With r2SCAN, we obtain for Ba₃SrAu₂O₄Cl₂ (Cm) a D_calc of 5.693 g/cm3, a mean nearest-neighbour distance of 2.370 Å, a length of lattice vector a of 19.38 Å, a b of 4.240 Å, a cell length c of 7.362 Å and a conventional unit-cell parameter β of 97.37 deg.
With r2SCAN, we obtain for Sr₂HfAlO₆ (Fm3̄m) a D_calc of 6.438 g/cm3, a mean nearest-neighbour distance of 2.091 Å, a length of lattice vector a of 7.894 Å and an average nearest-neighbor distance at the 6-coordinate Hf site of 2.051 Å.
With HSE06, we obtain for BiCuO2 (P63/mmc) a D_calc of 7.342 g/cm3, a mean nearest-neighbour distance of 1.965 Å, a length of lattice vector a of 3.703 Å, a cell length c of 11.60 Å and a mean Bi–neighbor distance (6 nearest neighbors) of 2.395 Å.
With r2SCAN, we obtain for Ta₂NbWAg₂ (Cmmm) a D_calc of 13.48 g/cm3, a mean nearest-neighbour distance of 2.751 Å, a length of lattice vector a of 4.648 Å, a b of 13.99 Å, a cell length c of 3.238 Å and an average nearest-neighbor distance at the 14-coordinate Ag site of 3.043 Å.
With HSE06, we obtain for MgAuGaSe₃ (Cm) a D_calc of 5.791 g/cm3, a mean nearest-neighbour distance of 2.452 Å, a length of lattice vector a of 13.63 Å, a b of 4.115 Å, a cell length c of 5.990 Å and a conventional unit-cell parameter β of 115.7 deg.
With r2SCAN, we obtain for Ca₃Sn (Pm3̄m) a D_calc of 3.175 g/cm3, a mean nearest-neighbour distance of 3.535 Å, a length of lattice vector a of 5.000 Å and an average nearest-neighbor distance at the 12-coordinate Sn site of 3.535 Å.
Calculations on Ti₅Au (Cmmm) with r2SCAN yield a D_calc of 7.121 g/cm3, a mean nearest-neighbour distance of 2.842 Å, a length of lattice vector a of 4.077 Å, a b of 12.35 Å, a cell length c of 4.042 Å and a mean first-shell distance ⟨R⟩ for the Ti site of 3.023 Å.
With r2SCAN, we obtain for AuCd (R3̄m) a D_calc of 13.54 g/cm3, a mean nearest-neighbour distance of 2.931 Å, a length of lattice vector a of 3.060 Å and an average nearest-neighbor distance at the 12-coordinate Cd site of 2.995 Å. In experiments on AuCd (trigonal, P31m), the density is 14.02 g/cm³ (298 K, X-ray density, X-ray diffraction).
With r2SCAN, we obtain for InRuAs (P6̄2m) a D_calc of 9.212 g/cm3, a mean nearest-neighbour distance of 2.652 Å, a length of lattice vector a of 6.946 Å, a cell length c of 3.763 Å and an average nearest-neighbor distance at the 11-coordinate In site of 2.971 Å.
Calculations on Mn₄Al₃GaGe₄ (I4mm) with r2SCAN yield a D_calc of 6.138 g/cm3, a mean nearest-neighbour distance of 2.517 Å, a length of lattice vector a of 5.480 Å, a cell length c of 11.91 Å and an average nearest-neighbor distance at the 12-coordinate Mn site of 2.645 Å.
Calculations on YHfAu4 (P4/mmm) with r2SCAN yield a D_calc of 14.98 g/cm3, a mean nearest-neighbour distance of 2.888 Å, a length of lattice vector a of 3.624 Å, a cell length c of 8.909 Å and a mean first-shell distance ⟨R⟩ for the Au site of 2.954 Å.
With r2SCAN, we obtain for InAl₃N₂As₂ (Cm) a D_calc of 4.479 g/cm3, a mean nearest-neighbour distance of 2.056 Å, a length of lattice vector a of 12.21 Å, a b of 3.607 Å, a cell length c of 6.377 Å and a conventional unit-cell parameter β of 99.66 deg.